r²SCAN predicts that the (101) surface plane of Pd$_2$BaSbP (I4/mmm, no. 139) (half a layer of Pd termination above Ba) has a surface energy σ of 0.88 J m⁻².
r²SCAN+rVV10 predicts that the (010) surface of Pb6S5 (C2/m) (ending in half a plane of Pb2S over Pb2S and S) has a surface energy σ of 0.37 J m⁻².
r²SCAN+rVV10 predicts that the (10$\bar{1}$) surface plane of Nb$_2$S$_9$ (P$\bar{1}$, no. 2) (S termination above S, S, S, S, S and 2 S) has a surface energy σ of 0.17 J m⁻².
r²SCAN predicts that the (010) surface plane of wolframite-type gallium orthotantalate (P2/c, no. 13) (2 O termination above Ga) has a surface energy σ of 0.92 J m⁻².
r²SCAN predicts that the (110) surface of Ta5Mn (P4/mmm) (ending in Ta5Mn over Ta5Mn) has a surface energy σ of 2.71 J m⁻².
r²SCAN gives the (11-20) surface of Nb7Ru6B8 (P6/m) (ending in Nb over NbB) a surface energy σ of 3.16 J m⁻².
r²SCAN gives the (10$\bar{1}$0) surface plane of SnGaCa (P6$_3$/mmc, no. 194) (half a layer of Ca termination above GaSn) a surface energy σ of 0.95 J m⁻².
r²SCAN+rVV10 gives the (10$\bar{2}$) surface plane of Sb$_3$AsSe$_6$ (P2$_1$/m, no. 11) (Se termination above Se and SbAsSe$_3$) a surface energy σ of 0.19 J m⁻².
r²SCAN predicts that the (101) surface plane of rubidium tetrafluoroaluminate (RbAlF$_4$) (P4/mbm, no. 127) (half a layer of F termination above half a layer of F, RbAl, 2 F, 2 F and RbAl) has a surface energy σ of 0.57 J m⁻².
r²SCAN predicts that the (101) surface of Ca5Ge3 (I4/mcm) (ending in half a plane of Ca over Ca and Ge) has a surface energy σ of 0.86 J m⁻².
r²SCAN gives the (111) surface plane of cubic Laves phase W$_2$Hf (half a layer of W termination above Hf) a surface energy σ of 3.46 J m⁻².
r²SCAN gives the (011) surface plane of Ga$_6$Co$_5$ (Immm, no. 71) (Ga termination above Co and Ga) a surface energy σ of 1.69 J m⁻².
r²SCAN gives the (110) surface plane of cubic Laves phase Pt$_2$Ho (half a layer of Pt termination above HoPt) a surface energy σ of 1.53 J m⁻².
r²SCAN gives the (100) surface plane of CoLaGe$_3$ (I4mm, no. 107) (CoLaGe3 termination above CoLaGe3) a surface energy σ of 1.06 J m⁻².
r²SCAN+rVV10 gives the (110) surface plane of GaCsTe$_2$ (C2/c, no. 15) (GaTe$_2$ termination above CsTe) a surface energy σ of 0.32 J m⁻².
r²SCAN+rVV10 gives the (103) surface plane of α-plumbous oxide (Pb termination above O) a surface energy σ of 0.40 J m⁻².